Computed values

1. AgCuRu$_2$ (space group Pmmm): PBEsol density of states within about 0.2 eV of the Fermi level 1.261 states/eV per atom, mean Fermi velocity 3.274 10⁵ m/s